clean TiN(100) slab, surface N atom (bonded to 5 Ti, and to Ti of the adsorbate; level with the adsorbate-free surface's top heavy atom) beside intact adsorbed TiF4, adsorption density 0.86 nm⁻² / r²SCAN+rVV10 / shortest bond length N-Ti 2.03 Å / longest bond length N-Ti 2.20 Å / bond length N-Ti (to the adsorbate) 1.88 Å